With r²SCAN, we obtain for substitutional N on the Sb site in AlSb in F-43m, #216 (q = -1, 1 unpaired spin) an on-site IFC of N (softest axis) of 8.2 eV/Å², an intermediate principal value of the onsite force-constant tensor Φii of the nitrogen atom of 8.3 eV/Å² and an on-site force constant of N along the stiffest direction of 8.7 eV/Å².